{"compound": "triclinic Bi₂Hg₄TaF₁₂", "space_group": "P1", "system": "wavelength: 633, thickness: 10", "method": "r2SCAN+rVV10, for the best-conducting or the mean polarisation", "ħω_p of the lowest plasmon (most conductive polarisation or polarisation average) [eV]": 3.37}
{"compound": "tetragonal silver dichloride (AgCl₂)", "space_group": "I4₁/amd", "method": "r2SCAN, for the best-conducting or the mean polarisation", "ħω_p of the lowest plasmon (most conductive polarisation or polarisation average) [eV]": 2.61}